Computed values

Q: What does r2SCAN+rVV10 give for the reaction CH3* → CH2* + H* (decomposition of an adsorbed fragment; the group's H moves to a surface Ga atom that is two bonds from its site, and its C atom bonds to a surface Sb atom that is bonded to its site) at two bonded surface atoms (Ga-CH3 and Sb-H) on otherwise bare GaSb(110) (1.58 nm² cell) (remark: a structure isn't fully relaxed)?
A: The net Bader charge of the reacting Sb atom at the saddle point is 0.10 e, the net Bader charge of the reacting C atom at the saddle point is -0.43 e and the net Bader charge of the reacting H atom at the saddle point is -0.30 e.